Computed values

[r²SCAN] Sc6CuS4 (space group Cmcm): unscreened free-electron (Drude) plasma energy = 2.49 eV, smallest principal Drude plasma energy ħω_p = 1.87 eV, lowest plasmon energy ħω_pl = 12.39 eV, −ε1/ε2 at 633 nm = 0.53, solar absorptivity of the opaque material = 45 %, visible transmittance T_vis at a film thickness of 10 nm = 49 %
[r²SCAN] GaZn5Y6 (space group Cmmm): stiffness coefficient c11 = 128 GPa, stiffness coefficient c12 = 24.6 GPa, stiffness coefficient c13 = 49.1 GPa, stiffness coefficient c22 = 126 GPa, stiffness coefficient c23 = 47.7 GPa, stiffness coefficient c33 = 104 GPa
[r²SCAN] GaRhTi2 (space group Cmmm): total magnetic moment per atom = 0.00 Bohr magnetons per atom
[r²SCAN] GaBeFeV (space group F-43m): distance between the nearest iron and gallium atoms = 2.45 Å, distance between the nearest vanadium and beryllium atoms = 2.45 Å, distance between the nearest vanadium and iron atoms = 2.45 Å
[r²SCAN] GaPtMnTi (space group F-43m): color coordinate L* = 79, color coordinate a* = -3, b* value = 6, chroma C* = 7
[r2SCAN+U] TcNiBa2O6 (space group R-3m): saturation magnetisation μ_0M_s = 0.26 T
[r2SCAN+rVV10] C16H4N4Cl4 (space group P-1): VB1–VB2 splitting = 0.25 eV
[r²SCAN] Sc4NiRh2Ag (space group R-3m): number of electrons in occupied 3d states per Sc atom = 1.8, occupied Sc 3d band center relative to the Fermi level = -2.28 eV, number of electrons in occupied 3d states per Ni atom = 8.9, occupied Ni 3d band center relative to the Fermi level = -2.03 eV, number of electrons in occupied 4d states per Rh atom = 8.4, occupied Rh 4d band center relative to the Fermi level = -2.79 eV
[r2SCAN+rVV10] Bi3Sn (space group R-3m): width of the photon-energy range with hyperbolic dispersion = 0.00 eV, average interband dielectric loss factor ε″ over the 800–2500 nm band = 73
[r²SCAN] Rh2Co5 (space group C2/c): distance between nearest cobalt atoms = 2.38 Å, distance between the nearest cobalt and rhodium atoms = 2.50 Å
[r²SCAN] KC3O3 (space group Fddd): distance between the nearest carbon and oxygen atoms = 1.24 Å, distance between the nearest potassium and oxygen atoms = 2.72 Å
[r2SCAN+rVV10] PaY2Cs2Se6 (space group C2/m): atomic volume = 34.9 Å3/atom